DFT results

PBEsol gives lithium silver gold phosphide (Li₂AgAuP₄) (space group P1, No. 1) (1/1 superlattice) a D_calc of 5.387 g/cm3, a ⟨dNN⟩ of 2.338 Å, a unit cell dimension a of 5.362 Å, a cell parameter along the b axis of 5.644 Å, a c of 5.667 Å and an average bond length from Au to its 2 closest atoms of 2.379 Å.